First-principles data

* amorphous InGaZnO4 of low density (4.75 g/cm³), Ga atom (neighbours O at 1.84, 1.86 and 1.87 Å; H at 1.57 Å; nearest metal Zn at 3.14 Å; 1.57 Å from the defect) at an O vacancy holding one H (charge -1; as H on metal; the missing O was bonded to 2 In, 1 Ga and 1 Zn; nearest metals Zn at 2.1 Å, Ga at 2.2 Å, In at 2.6 Å, Ga at 3.2 Å and In at 3.2 Å): HSE06 on r²SCAN geometries (remark: such values missed their lab check; a learned potential made the glass; it may ionize in a larger cell; metals trap two of the electrons, and in HSE06 such forms are almost never as stable as charge +1; includes a lasting rearrangement of the glass) ⁷¹Ga quadrupole coupling C_Q (eQV_zz/h) -15.9 MHz, quadrupole asymmetry parameter η 0.63
* amorphous Ga2O3, Ga atom (bonded to 4 O; 3.84 Å from the defect) at interstitial H (charge -1; as a hydroxyl; nearest metals Ga at 2.4 Å, Ga at 2.4 Å, Ga at 2.8 Å, Ga at 3.0 Å and Ga at 3.3 Å): HSE06 on r²SCAN geometries (remark: such values missed their lab check; a learned potential made the glass; metals trap two of the electrons, and in HSE06 such forms are almost never as stable as charge +1; includes a lasting rearrangement of the glass) ⁷¹Ga quadrupole coupling C_Q (eQV_zz/h) 21.6 MHz
* non-crystalline Ga-Zn oxide of metal composition Ga:Zn = 5:1, Ga atom (bonded to 4 O; 2.79 Å from the defect) at interstitial H (charge +1; as a hydroxyl; nearest metals Ga at 2.3 Å, Ga at 2.4 Å, Zn at 2.4 Å, Ga at 2.7 Å and Ga at 2.8 Å): LAK on r²SCAN geometries (remark: such values missed their lab check; a learned potential made the glass; the sign means little, as η is near 1) ⁷¹Ga quadrupole coupling C_Q (eQV_zz/h) -19.6 MHz
* amorphous In-Ga-Zn oxide (In:Ga:Zn = 2:1:1), Ga atom (bonded to 5 O; 2.85 Å from the defect) at interstitial H (charge -1; as H on metal; nearest metals Zn at 1.6 Å, Zn at 1.7 Å, In at 2.6 Å, Ga at 2.9 Å and Zn at 3.2 Å): r²SCAN (remark: such values missed their lab check; a learned potential made the glass; usually not the lowest form at this charge; includes a lasting rearrangement of the glass) ⁷¹Ga quadrupole coupling C_Q (eQV_zz/h) 23.4 MHz, quadrupole asymmetry parameter η 0.20
* amorphous In-Ga-Zn oxide (In:Ga:Zn = 1:2:1), Ga atom (bonded to 4 O at 1.85 to 1.89 Å), defect-free, quenched sample 2: LAK on r²SCAN geometries (remark: such values missed their lab check; a learned potential made the glass) ⁷¹Ga quadrupole coupling C_Q (eQV_zz/h) 14.2 MHz
* amorphous In-Ga oxide (In:Ga = 1:5), Ga atom (bonded to 5 O; 3.21 Å from the defect) at interstitial H (charge -1; as a hydroxyl; nearest metals Ga at 2.3 Å, Ga at 2.4 Å, In at 2.6 Å, Ga at 2.8 Å and Ga at 3.0 Å): r²SCAN (remark: such values missed their lab check; a learned potential made the glass; metals trap two of the electrons, and in HSE06 such forms are almost never as stable as charge +1; the sign means little, as η is near 1) ⁷¹Ga quadrupole coupling C_Q (eQV_zz/h) -13.8 MHz, quadrupole asymmetry parameter η 0.97
* In-Ga-Zn oxide (amorphous, 4:2:3 metal atomic ratio), Ga atom (bonded to 4 O; 3.92 Å from the defect) at an O vacancy (charge 0; the missing O was bonded to 3 In; nearest metals In at 1.6 Å, In at 2.0 Å, In at 2.2 Å, Ga at 3.0 Å and Zn at 3.2 Å): LAK on r²SCAN geometries (remark: such values missed their lab check; a learned potential made the glass) ⁷¹Ga quadrupole coupling C_Q (eQV_zz/h) 22.7 MHz
* In-Ga-Zn oxide (amorphous, 1:4:1 metal atomic ratio), Ga atom (bonded to 4 O; 2.90 Å from the defect) at an O vacancy (charge +2; the missing O was bonded to 1 In and 2 Ga; nearest metals Ga at 2.4 Å, In at 2.5 Å, Ga at 2.9 Å, Ga at 2.9 Å and Ga at 3.3 Å): r²SCAN (remark: such values missed their lab check; a learned potential made the glass) ⁷¹Ga quadrupole coupling C_Q (eQV_zz/h) -10.9 MHz, quadrupole asymmetry parameter η 0.58
* amorphous In-Ga oxide (In:Ga = 3:1), Ga atom (bonded to 5 O; 3.88 Å from the defect) at an O vacancy holding two H (charge 0; as two H on metals; the missing O was bonded to 1 In and 2 Ga; nearest metals Ga at 1.9 Å, Ga at 2.0 Å, In at 2.3 Å, In at 3.2 Å and Ga at 3.2 Å): LAK on r²SCAN geometries (remark: such values missed their lab check; a learned potential made the glass) ⁷¹Ga quadrupole coupling C_Q (eQV_zz/h) 7.4 MHz
* amorphous In-Ga-Zn oxide (In:Ga:Zn = 1:3:6), Ga atom (bonded to 4 O; 4.00 Å from the defect) at an O vacancy (charge +2; the missing O was bonded to 1 Ga and 3 Zn; nearest metals Zn at 2.2 Å, Ga at 2.5 Å, Zn at 2.6 Å, Zn at 2.7 Å and Zn at 3.4 Å): r²SCAN (remark: such values missed their lab check; a learned potential made the glass) ⁷¹Ga quadrupole coupling C_Q (eQV_zz/h) 24.9 MHz, quadrupole asymmetry parameter η 0.70
* non-crystalline Ga-Zn oxide of metal composition Ga:Zn = 2:1, Ga atom (bonded to 6 O; 2.89 Å from the defect) at interstitial H (charge +1; as a hydroxyl; nearest metals Zn at 2.2 Å, Zn at 2.4 Å, Zn at 2.5 Å, Ga at 2.7 Å and Zn at 2.9 Å): HSE06 on r²SCAN geometries (remark: such values missed their lab check; a learned potential made the glass) ⁷¹Ga quadrupole coupling C_Q (eQV_zz/h) -20.5 MHz
* amorphous In-Ga-Zn oxide (In:Ga:Zn = 2:2:1), Ga atom (bonded to 5 O; 3.50 Å from the defect) at interstitial H (charge -1; as H on metal; nearest metals In at 1.9 Å, In at 2.0 Å, Zn at 2.5 Å, Ga at 2.7 Å and Zn at 3.1 Å): LAK on r²SCAN geometries (remark: such values missed their lab check; a learned potential made the glass; usually not the lowest form at this charge; includes a lasting rearrangement of the glass; the sign means little, as η is near 1) ⁷¹Ga quadrupole coupling C_Q (eQV_zz/h) 13.5 MHz
* In-Ga-Zn oxide (amorphous, 1:3:2 metal atomic ratio), Ga atom (bonded to 4 O; 3.96 Å from the defect) at interstitial H (charge -1; as a hydroxyl; nearest metals Ga at 2.3 Å, Zn at 2.6 Å, Ga at 2.7 Å, Zn at 2.9 Å and Zn at 3.3 Å): HSE06 on r²SCAN geometries (remark: such values missed their lab check; a learned potential made the glass; metals trap two of the electrons, and in HSE06 such forms are almost never as stable as charge +1) ⁷¹Ga quadrupole coupling C_Q (eQV_zz/h) 18.2 MHz